RbFeF4 (space group P4/mmm), (001) facet by r²SCAN+U (remark: may be polar) => γ_surf 1.39 J m-2
Ti2ZnC MAX phase, (0001) facet by r2SCAN => γ_surf 1.80 J m-2
BaWN3 (space group P2_1/c), (10-2) facet by r2SCAN => γ_surf 0.65 J m-2
BaZr(AsO4)2 (space group C2/m), (101) facet by r²SCAN+rVV10 => γ_surf 0.73 J m-2
Sc2RuRh (space group Fm-3m), (211) surface by r²SCAN+rVV10 => γ_surf 2.45 J m-2
Ti2Ge (space group P-62m), (20-21) facet by r2SCAN => γ_surf 2.08 J m-2
Hf3NiC (space group Cmcm), (023) facet, no spin by r2SCAN => γ_surf 2.29 J m-2
Ag16GaAl15Se8S24 (space group P1), (110) facet by r2SCAN => γ_surf 0.56 J m-2